Ca2Bi3 in C2/m, (100) surface, 12.0 Å film
functional: GGA-PBEsol
density of states within about 0.2 eV of the Fermi energy: 0.563 states/eV per atom